Calculated properties

rock salt ytterbium(II) oxide
functional: DFT (r2SCAN)
volumetric mass density: 11.56 g/cc
signed distance to the hull of all other phases (positive above): -152 meV per atom
E$_{coh}$ per atom: 5.61 eV per atom
density of states at the Fermi level: 0.51 per eV per atom

tetragonal LuFe$_{2}$Ga$_{2}$ [I4/mmm]
functional: DFT (r2SCAN)
volumetric mass density: 8.82 g/cc
E$_{coh}$ per atom: 4.16 eV per atom
density of states at the Fermi level: 0.581 per eV per atom